[DFT (LDA)] MgZn₂O₃ (space group #8): lattice parameter a = 16.68 Å, b = 3.222 Å, cell length c = 5.116 Å, density ρ = 4.906 g/cm3, ⟨dNN⟩ = 1.949 Å, β (conventional cell) = 90.00 °
[MEAM (force field)] fcc palladium, (001) facet, slab thickness = 7.9 Å: specific surface energy = 1.73 J m-2; vs experimental value: Pd (fcc, Fm-3m): mean surface energy = 2.1 J/m²
[DFT-PBEsol] wurtzite indium monophosphide, (112̄0) facet, slab thickness = 4.1 Å: specific surface energy = 0.55 J m-2; vs experimental value: InP (F-43m): surface energy = 0.86 J/m² (single crystal, (110) face, indentation bend fracture)
[DFT-PBE] HfSO₅ (space group #62): V/N = 16.0 Å3/atom
[rev-vdW-DF2] 1T-chromium ditelluride (space group #164), two-dimensional structure, number of layers: 3: average DOS within approximately ±0.2 eV of the Fermi level = 0.553 states/eV per atom, spin polarisation in the vicinity of the Fermi level = 55.76 %, largest single-site spin moment (m_max) = 2.695 Bohr magnetons
[DFT-PBE] Si₅C₄Ge (space group #8), Ga incorporated on the Si sublattice (Ga_Si) (site 2 of 5), on 1 of 15 sublattice sites: lattice parameter a = 10.88 Å, b = 3.164 Å, cell length c = 8.087 Å, average of the 3 shortest interatomic distances from the doping site = 2.030 Å, relative change in volume per atom = 0.833 %
[HSE06@PBE] antimony(III) sulfide (Sb₂S₃) (space group #164), two-dimensional structure, number of layers: 1: electron affinity (EA) = 4.87 eV
[HSE06@PBE] alpha-lithium metaaluminate (space group #166), (112̄0) facet, slab thickness = 5.7 Å: ionization potential (IP) = 7.33 eV
[DFT (LDA)] MoPI (space group #186), Se incorporated on the I sublattice (Se_I), doped with 25% selenium: average DOS within approximately ±0.4 eV of the Fermi level = 0.354 states/eV per atom
[DFT-PBEsol] sodium tetrathioarsenate (Na₃AsS₄) (space group #217), (001) facet, slab thickness = 7.0 Å: specific surface energy = 0.29 J m-2
[DFT-r2SCAN] Ca₄I₅Br₃ (space group #8): density ρ = 3.692 g/cm3, ⟨dNN⟩ = 3.000 Å, lattice parameter a = 14.05 Å, b = 9.051 Å, cell length c = 9.779 Å, β (conventional cell) = 131.5 °
[HSE06@PBE] 2H-LiNbS₂ (space group #194), (112̄0) facet, slab thickness = 6.7 Å: ionization potential (IP) = 4.08 eV